DFT results

HLE17 gives CrInO2 (No. 166) (+1.5% (11-20) biaxial strain) (remark: doubtful) a spin polarisation of the electronic states near the Fermi level of 12.67 %.
r2SCAN+D3(BJ) predicts that As4S5 (No. 4) (in the unit cell of P4S5) (remark: without LO-TO splitting) has a highest phonon wavenumber at q = 0 (without LO–TO splitting) of 394 cm-1.